DFT results

Task: estimate the r2SCAN+D3(BJ) result for Hf<sub>2</sub>VSe<sub>4</sub>Te<sub>2</sub> in P3m1, #156 (remark: doubtful: it includes the strain energy of another functional's geometry).
Answer: E<sub>form</sub> -1.0 eV atom⁻¹